Simulation summary

Calculations on tetragonal Sr4P2O(001) covered by tetragonal Y2Ge2O7(001) with r²SCAN+rVV10 yield a shortest film–substrate distance of 2.40 Å.
With r²SCAN+rVV10, we obtain for α-SnWO4(010) covered by WC-type MoP(0001) a shortest film–substrate distance of 2.08 Å and an interface dipole of 0.33 eV.
With r²SCAN+rVV10, we obtain for cubic C(110) covered by monoclinic TaTe2(20-1) a shortest film–substrate distance of 2.32 Å.
With r²SCAN+rVV10, we obtain for trigonal GeO2(10-11) covered by tetragonal AgYTe2(001) a shortest film–substrate distance of 2.06 Å.
Calculations on Pm-3m PrB6(111) on R-3m B6As(0001) with r²SCAN+rVV10 yield a shortest film–substrate distance of 1.76 Å and an interface dipole of -2.45 eV.
Calculations on cubic InSb(110) covered by tetragonal MoSi2(001) with r²SCAN+rVV10 yield a shortest film–substrate distance of 2.62 Å and an interface dipole of 0.29 eV.
Calculations on 1:2 ordered perovskite Ba3MgNb2O9(01-11) covered by antifluorite Ir2P(100) with r²SCAN+rVV10 yield a shortest film–substrate distance of 2.12 Å and an interface dipole of 0.36 eV.
With r²SCAN+rVV10, we obtain for rhombohedral LiNbO3(11-20) covered by α-Ta(110) a shortest film–substrate distance of 1.93 Å and an interface dipole of 0.76 eV.
Calculations on hexagonal WS2(0001) covered by monoclinic Pd7Se2(100) with r²SCAN+rVV10 yield a shortest film–substrate distance of 2.33 Å and an interface dipole of 0.35 eV.
Calculations on fluorite ThO2(111) covered by tetragonal Zr2Ni(110) with r²SCAN+rVV10 yield a shortest film–substrate distance of 2.16 Å and an interface dipole of 1.10 eV.
With r²SCAN+rVV10, we obtain for Pm-3m VTc(110) on Pbam Ca2SnO4(010) a shortest film–substrate distance of 1.88 Å and an interface dipole of 0.92 eV.
With r²SCAN+rVV10, we obtain for Cmc21 Si2N2O(010) on P41212 SiO2(101) a shortest film–substrate distance of 1.62 Å and an interface dipole of -2.03 eV.